DFT results

With PBEsol, we obtain for GeO4Si (P21, #4) a lattice constant a of 4.976 Å, a lattice constant b of 5.011 Å, a lattice constant c of 7.020 Å, a density of 3.125 g/cm³, a mean distance to the nearest neighbour of 1.678 Å and a β of the conventional cell of 90.22 °.
Calculations on the (100) surface of Ta2W (Fmmm) (6.4 Å film) with PBE yield a density of states within about 0.2 eV of the Fermi level of 1.418 states/eV per atom.
Calculations on the (001) surface of ReSTe (F-43m) (10.2 Å film) with PBE yield a mean distance to the nearest neighbour of 2.473 Å, a distance between the film's outermost nuclei of 8.253 Å and a shortest distance between two atoms of 2.283 Å.
Calculations on a free-standing 2D crystal of S2Se2SnZr with PBE yield an ionization potential of 6.21 eV.
With r²SCAN, we obtain for the rock-salt SYb (001) surface (11.3 Å thin film) (remark: doubtful) a mean distance to the nearest neighbour of 2.741 Å and a shortest distance between two atoms of 2.702 Å.
With PET-OMat-S (machine-learned potential), we obtain for a neutral interstitial Cu atom in wurtzite GaN (36-atom cell, Ga-rich growth conditions) a formation energy of 4.59 eV.
With PBEsol, we obtain for SiSn (P63/mmc) a volume of 22.0 Å³/atom.
With PBE, we obtain for a neutral vacancy on the P sublattice in AlGaPSb (R3m, #160) (supercell of 28 atoms) a density of states within about 0.4 eV of the Fermi level of 0.218 states/eV per atom.
Calculations on the PdSSe (001) surface (P21/c, #14) (8.7 Å thin film) with PBE yield a density of states within about 0.2 eV of the Fermi level of 0.332 states/eV per atom.
Calculations on a neutral Cd vacancy in CsYCdSe3 (Cmcm) (36-atom cell) with WC (remark: doubtful: the moment doesn't fit the electron count, so bands are partly filled on this k-mesh) yield a net spin moment of the cell of 1.699 μB and a largest spin moment on one atom of 0.384 μB.
With PBE+D3(BJ), we obtain for Mo2S3Se (C2/m, #12) a formation energy of -0.93 eV/atom.
Calculations on the rutile MoO2 (001) surface (P42/mnm, #136) (4.0 Å thin film) with r²SCAN yield a density of states within about 0.2 eV of the Fermi level of 0.237 states/eV per atom.
Calculations on Ge2Zr (Cmcm, #63) with PET-OMat-S (machine-learned potential) yield a formation energy of -0.61 eV/atom.
With SevenNet-0 (machine-learned potential), we obtain for TaNb3V2C6 (C2/m) a lowest optical phonon at the zone centre (negative if imaginary) of 78.18 cm⁻¹.
With LDA, we obtain for the C2NbTa (11-20) surface (P-6m2, #187) (5.5 Å thin film) a density of states within about 0.2 eV of the Fermi level of 0.276 states/eV per atom.
Calculations on BaO6SrTiZr (F-43m, #216) with LDA yield an electron effective mass of 0.58 m_e.